First-principles data

According to PBEsol, the neutral point defect Vac_{Pb} in cubic Na2CdPb (space group F-43m, No. 216) (32-atom supercell, referenced to the pure elements) has a formation energy of 1.07 eV.
According to vdW-DF-cx, a 2D sheet of 2H-WSSe (space group P63mc, No. 186) (N = 2 layers) (remark: doubtful) has an ionization potential of 4.63 eV.
At the SevenNet-0 (machine-learned potential) level, a (010)-oriented monoclinic AlAsN2O surface (space group Cc, No. 9) (thickness t = 11.6 Å) shows a surface energy of 1.44 J/m2.
At the PBE level, trigonal SnSi5C4Ge2 (space group P3m1, No. 156) shows a lattice constant a of 3.395 Å and a lattice constant c of 17.48 Å.
At the PBE level, the neutral point defect Vac_{Cd} in rhombohedral Be3CdS2Te2 (space group R3m, No. 160) (32-atom supercell, referenced to the pure elements) (remark: doubtful) shows a formation energy of 2.20 eV.
At the AM05 level, rhombohedral silver tin diselenide (space group R-3m, No. 166) shows a density of states within about 0.4 eV of the Fermi level of 0.284 states/eV per atom.
At the MACE-MPA-0 (machine-learned potential) level, cubic CsRbPdCl6 (space group F-43m, No. 216) shows a shear modulus (Hill average) of 5.43 GPa, a Young's modulus (Hill average) of 13.57 GPa, a highest zone-centre vibration of the computed cell of 311.1 cm⁻¹, a Poisson's ratio (Hill average) of 0.249, a longitudinal speed of sound in a polycrystal of 2.287 km/s and a transverse speed of sound in a polycrystal of 1.321 km/s.
According to MACE-MPA-0 (machine-learned potential), trigonal SrInCdSb2 (space group P3m1, No. 156) has a formation energy of -0.45 eV/atom.
According to GFN1-xTB (tight binding), the neutral point defect Vac_{C} (site 4 of 4) in monoclinic Ge5Si3C4 (space group Pm, No. 6) (supercell size: 24 atoms) has a density of states within about 0.4 eV of the Fermi level of 0.191 states/eV per atom.
According to PBE0@PBE, monoclinic In2AlPAs2 (space group Cm, No. 8) has a calculated smallest direct gap of 1.729 eV.
At the WC level, a (11-20)-oriented trigonal Ba2CaF6 surface (space group P-3m1, No. 164) (thickness t = 4.2 Å) (remark: doubtful) shows a calculated smallest direct gap of 6.857 eV.
According to PBEsol, the point defect Cd_{Al} in hexagonal TiNb4AlC2 (space group P-6m2, No. 187) (1 out of 4) (remark: doubtful: the cells may differ in a second way, such as a distortion that only some of them made, so their differences needn't come from the stated change) has a substitution energy of 1.08 eV.